When a C atom (bonded to 3 H and N; one of 2 alike) of intact adsorbed HNMe2 on clean (111) surface of rhodium (surface coverage 1.01 nm⁻²) is calculated with RPBE ΔSCF on r2SCAN+rVV10 geometries (remark: its lab check passed, but had no case like this), the binding energy Eb of the carbon 1s level with respect to the Fermi energy after calibration to one experimental line is 285.54 eV.